Computed values

Q: What does DFT-LDA give for WNbC2 (space group Pmm2)?
A: The cell volume per atom is 10.7 Å³/atom.

Q: What does PET-OMat-S (machine-learned potential) give for trigonal Cu₂Ga₂Al (space group P3̄m1)?
A: The G_Hill is 19.83 GPa, the E_Hill is 55.02 GPa, the second-order elastic constant C11 is 117.3 GPa, the second-order elastic constant C12 is 72.05 GPa, the second-order elastic constant C13 is 51.65 GPa and the second-order elastic constant C33 is 148.4 GPa.